When an O atom (bonded to 1 C at 1.20 Å; bonded to the added C; 1.8 Å into the amorphous SiO2 from the interface) at interstitial C (charge 0; 0.8 Å into the amorphous SiO2 from the interface) in a stack of SiO2-covered 4H-SiC(11-20) is calculated with HSE06 ΔSCF (remark: atoms' shifts narrowly missed their lab check; one small model of the interface; atoms move off their sites), the core-level O 1s binding-energy shift (relative to the mean line inside the amorphous SiO2 without the defect) is -1.63 eV.
We ran CCSD(T)//PBE0-D3(BJ) on the gas-phase reaction SbH2 → SbH + H and found that its bond dissociation enthalpy at 298 K is 257.2 kJ/mol.
We ran r2SCAN with a full core hole on an O atom (of a hydroxyl; neighbours Zn at 1.97 Å (which has 4 O), Zn at 2.17 Å (4 O), In at 2.20 Å (5 O); H at 0.970 Å; 0.97 Å from the defect) at interstitial H (charge +1; as a hydroxyl; nearest metals Zn at 2.4 Å, In at 2.6 Å, Zn at 2.6 Å, Zn at 2.8 Å and In at 2.9 Å) in low-density amorphous InGaZnO4 (5.24 g/cm³) (1 eV broadening, energies calibrated against the measured ZnO peak) (remark: such values missed their lab check; a learned potential made the glass) and found that its onset of the O K-edge absorption (where the cross-section reaches 0.25 Mb) is 533.66 eV, its centroid of the O K-edge absorption (over 528 to 548 eV) is 539.44 eV, its peak energy of the O K-edge absorption (1st of 3 peaks) is 536.1 eV, its peak energy of the O K-edge absorption (2nd of 3 peaks) is 541.8 eV and its peak energy of the O K-edge absorption (3rd of 3 peaks) is 546.8 eV.
We ran RPBE-D3//r2SCAN+rVV10 on SiH3 on fluorinated alpha-Al2O3(0001) with 15.3 bridge-bonded F per nm² (intact molecule, surface coverage 0.73 nm^-2) (remark: not checked against measurements) and found that its adsorption energy (negative if bound) is -0.19 eV.
We ran r2SCAN+rVV10 on interstitial B in zinc-blende InSb [F-43m] and found that its distance from the B atom to its nearest neighbour, In (charge +1) is 2.24 Å.
We ran a collision-limit estimate on r2SCAN-D4//PBE0-D3(BJ) on the gas-phase reaction SbCl3(SMe2) → SbCl3 + Me2S (remark: not checked against measurements; at the collision or kT/h limit) and found that its log10 of an upper bound on the high-pressure rate constant in s⁻¹ (200 °C) is 13.0.
When the surface reaction Mo(NH3)(CO)4(ads) → Mo(NH3)(CO)3(ads) + CO(ads) on Mo/N-terminated β-Mo2N(001) is calculated with harmonic transition-state theory on RPBE//rev-vdW-DF2 (remark: only an estimate, as no saddle converged), the log10 of the forward rate constant in s⁻¹ (200 °C) is 8.8, the log10 of the forward rate constant in s⁻¹ (300 °C) is 9.3, the log10 of the forward rate constant in s⁻¹ (400 °C) is 9.7 and the log10 of the backward rate constant in s⁻¹ (300 °C, per site at unit coverages) is 11.1.
When the ZrSi2(021) slab with one B atom substituted at the Zr site 4.3 Å below its Si-terminated surface (axes c < a < b, B relaxes off the site) is calculated with r2SCAN+rVV10 on rescaled rev-vdW-DF2 geometries (remark: the same calculation in rev-vdW-DF2 missed its lab check on pure metals; metastable, as a structure with a displaced host atom lies lower), the substitution energy (B taken from gaseous BH3 minus 3/2 H2, Zr returned to solid Zr) is 4.44 eV.
When Ge–Si bond cleavage in GeH3-SiH3 (a cluster model of SiGe) by OH⁻ in aqueous solution (microsolvated by 3 additional H2O, c(etchant) = 1 mol/L, direct path without an adduct) is calculated with ωB97M-V/C-PCM//B3LYP-D4 (remark: this method missed its lab check; ωB97M-V's barriers for Ge and SiGe are far above those from measured etch rates), the Gibbs energy barrier at 25 °C (largest rise from the reactants or any minimum reached first) is 108.7 kJ/mol and the log10 of the Eyring rate per bond in s⁻¹ (25 °C, 1 mol/L of etchant) is -6.3.
We ran r2SCAN+rVV10 on GaMe3 adsorbed on β-Si3N4(0001) with 6.0 NH2 and 6.0 NH per nm² (intact molecule, surface coverage 0.67 nm^-2) and found that its deformation energy of the surface is 0.29 eV, its deformation energy of the adsorbate is 0.33 eV, its interaction energy of the deformed adsorbate and surface is -1.69 eV and its nonlocal dispersion term of the adsorption energy is -0.32 eV.
When wurtzite GaN with Ca on 16.7% of the cation sites and Hf on 16.7% of the cation sites (stress-free, one quasi-random Ga32Ca8Hf8N48 cell) is calculated with r2SCAN meta-GGA (remark: the same calculation in r2SCAN+rVV10 missed its lab check), the optical permittivity perpendicular to c is 5.76 and the optical permittivity along c is 5.88.
When O3/a-HfO2 with 6.7 surface OH groups per nm² (intact molecule, surface coverage 0.84 nm^-2) is calculated with r2SCAN+rVV10 (remark: the gap nearly closes, so it's sensitive to the cell and method; one small patch, and a learned potential made the glass), the net Bader charge on the adsorbate is -0.49 e, the vacuum level shift on adsorption is 0.29 eV and the magnitude of the adsorbate's Hirshfeld spin moment is 0.54 μB.
We ran r2SCAN+rVV10 on antipolar orthorhombic (Pbca) ZrO2 doped with 12.5 cat.% Dy, charge-compensated by oxygen vacancies on 3.12% of the O sites (unstressed, disorder represented by a single Zr28Dy4O62 quasirandom cell) (remark: not checked against measurements) and found that its shortest edge of the pseudocubic cell is 5.084 Å, its middle edge of the pseudocubic cell is 5.147 Å and its longest edge of the pseudocubic cell is 5.276 Å.
We ran rev-vdW-DF2//r2SCAN+rVV10 on the etch step *Al + *OH + HF(g) + NH3(g) → *Al-F + H2O(g) + NH3(g) (HF turning OH into H2O, with NH3 as the proton's relay) on AlN(0001), with OH on three in four of the top Al atoms and H2O on the rest (1.00 nm² cell) (remark: not checked against measurements; a barrierless path may exist; a higher saddle may lie on the way; other bonds change too; the polar slab has an unscreened field; the saddle covers only a later part of the step; the surface is metastable, as it has a lower form) and found that its activation barrier (from the start of the path) is 0.78 eV and its transition-state energy (relative to the separated reactants) is -0.88 eV.
When Hf(HN(CH3)2)(N(CH3)2)2(NH2) adsorbed on Hf/N-terminated HfN(100) is calculated with RPBE//rev-vdW-DF2 (remark: the same calculation in rev-vdW-DF2 missed its lab check; the program warned about an electronic state), the formation energy (against Hf(s), CH4(g), NH3(g) and H2(g)) is 4.68 eV.
When gas-phase ligand exchange between BF3 and BCl3 to form BClF2 and BCl2F is calculated with PW6B95-D3(BJ)//ωB97X-D3(BJ) (remark: not checked against measurements), the transition-state enthalpy at 298 K (relative to the separated reactants, singlet path, step 1 of 2) is 59.9 kJ/mol.
When the reaction Al(iPr-amd)Cl2* → AlCl2* + iPr-amd* on Al/Co-terminated CoAl(110) (iPr-amd: N,N'-diisopropylacetamidinate) is calculated with harmonic transition-state theory on optB88-vdW//rev-vdW-DF2 (remark: the same calculation in rev-vdW-DF2 missed its lab check on barriers), the log10 of the backward rate constant in s⁻¹ (300 °C, per site at unit coverages) is 12.1 and the log10 of the reaction probability per collision from the gas (300 °C) is 0.0.
We ran RPBE at r2SCAN's lattice on a pair made of a Ge-on-Ga substitution and a N self-interstitial in wurtzite GaN (charge 0, Cs symmetry, local vibrational mode: the highest of 5, mainly a stretch of N-N) and found that its harmonic wavenumber is 1101 cm-1.
When OH⁻-induced Si–N bond scission at the Si(NH2)2-NH unit of the silicon nitride model ring Si(NH2)2NH(SiH2NH)2 in water (associative pathway, 3 additional explicit waters, etchant concentration 1 mol/L) is calculated with r2SCAN-D4/SMD//B3LYP-D4 (remark: this method missed its lab check), the Gibbs energy of the fourth transition state relative to the separated reactants (Si-N breaks and 2 H transfers, 25 °C) is 54.5 kJ/mol and the Gibbs energy of the product complex relative to the separated reactants (25 °C) is -35.6 kJ/mol.
When polar orthorhombic (Pca21) ZrO2 with Y on 12.5% of the cation sites, Ge on 6.25% of the cation sites and compensating vacancies on 3.12% of the O sites (stress-free, one quasi-random Zr26Y4Ge2O62 cell) is calculated with DFT-LDA (remark: the polar phase is strongly distorted), the mean static permittivity (at fixed strain) is 32.6, the static permittivity along the long axis a (at fixed strain) is 21.5, the static permittivity along b (at fixed strain) is 27.3 and the static permittivity along the polar axis c (at fixed strain) is 49.1.
When randomly located nitrogen interstitial defects (N_i) in Mo [Im-3m, #229] (N_defects/N_sites = 6.0/100) is calculated with GGA-PBEsol, the typical distance from N to the nearest N is 3.94 Å, the typical distance from N to the nearest Mo is 1.96 Å and the typical distance from Mo to the nearest Mo is 2.64 Å.
We ran r2SCAN+rVV10 on La+Ta co-substituted HfO2 with the tetragonal P42/nmc structure (cation-site fractions: 6.25% La, 6.25% Ta) (on a (001) polar-phase template at -2% epitaxial strain, in its own energetically favored orientation, one Hf28La2Ta2O64 quasirandom configuration) (remark: the tetragonal cell is distorted, and is tetragonal only on average) and found that its mean Bader charge of La is 2.16 e, its mean Bader charge of Hf is 2.73 e, its mean Bader charge of Ta is 3.00 e and its mean Bader charge of O is -1.35 e.
When a pair made of a C-on-O substitution and a Ge-on-Si substitution in α-quartz SiO2 [P3_221, #154] (charge -1, spin 1/2, about C1 symmetry, nucleus: O with 2 Si at 1.60 to 1.65 Å, 2.81 Å from the atom with the most spin) is calculated with HSE06 hybrid DFT, the principal ¹⁷O hyperfine value (smallest in size) is -2.87 MHz, the principal ¹⁷O hyperfine value (middle in size) is -3.04 MHz, the principal ¹⁷O hyperfine value (largest in size) is -18.1 MHz and the core-polarization part of the isotropic ¹⁷O hyperfine coupling is 3.87 MHz.
When the reaction MoO2Cl2 → MoO2Cl2* (between the inhibitors) at a full inhibitor layer of butyltrihydroxysilane (bound by Si(nBu)(OH)3 → SiC4H11O3* + ½ H2; 5.6 per nm²), less one molecule per cell, on bare TiN(100) (1.78 nm² cell) is calculated with rev-vdW-DF2//r2SCAN+rVV10 (remark: not checked against measurements; the top may be a constrained point on the way into the layer), the transition-state energy (relative to the separated reactants) is -0.09 eV and the activation barrier (from the adsorbed state) is 0.67 eV.